DFT results

- Hf(NEt2)4 adsorbed on Ru(0001), with a quarter layer of O in hcp hollows (2×2), coverage 0.57 per nm², intact: vdW-DF2 closest bonding distance of adsorbate Hf to surface O 2.44 Å
- a-Al₂O₃ with an OH site density of 7.2 sites/nm², reaction [C2H3O2]* + MoF6 → F* + [C2H3O2]MoF5* at a full inhibitor layer of acetic acid (bound by AcOH + OH* → C2H3O2* + H2O; 5.4 per nm²), less one molecule per cell,, 1.11 nm² cell, gas at 10 Pa: transition-state theory on optB88-vdW//r²SCAN+rVV10 (remark: not checked against measurements; from a constrained structure, not a true saddle; one patch of a glass that a learned potential made; the reference layer relaxed to a lower form; the slab has a lower form; with estimated vibrations) common logarithm of the forward reaction rate coefficient (per second, from the adsorbed state) at 400 °C 3.9
- clean (111) surface of copper, reaction HfCl4 → HfCl3* + Cl* at a full inhibitor layer of pyridine (bound by pyridine → C5H4N* + ½ H2; 4.7 per nm²), 1.48 nm² cell, gas at 10 Pa: transition-state theory on rev-vdW-DF2//r²SCAN+rVV10 (remark: not checked against measurements; the inhibitors move aside, over an unknown barrier; with estimated vibrations) Arrhenius activation energy of the reaction from the adsorbed state at 250 °C 1.16 eV, common logarithm of the forward reaction rate coefficient (per second, from the adsorbed state) at 250 °C 1.6, log kb (base 10, backward reaction, s⁻¹) at 250 °C 10.7, log10 of the site-normalized forward reaction rate in s⁻¹ at 250 °C, treating the reaction as irreversible -8.5
- OSG (SiCOH) with two methyl groups per three Si atoms (modeled as Si₂₇C₁₈O₄₅H₅₄), one N2 molecule: transition-state theory on r²SCAN+rVV10 (remark: not checked against measurements; the glass is a bond-switching model; uncertain by an order of magnitude or more; a real film may be far more permeable; in some cells the top is approximate, as no saddle converged, or the gas only turns or shifts at the saddle, or what the saddle joins is unconfirmed, or one of the path's saddles is unconfirmed, so the barrier may be too low) median log10 gas permeability over 5 cells (mol·m⁻¹·s⁻¹·Pa⁻¹, dilute limit, 25 °C) -17.6, median log10 gas permeability over 5 cells (mol·m⁻¹·s⁻¹·Pa⁻¹, dilute limit, 200 °C) -16.4, median log10 gas permeability over 5 cells (mol·m⁻¹·s⁻¹·Pa⁻¹, dilute limit, 400 °C) -15.7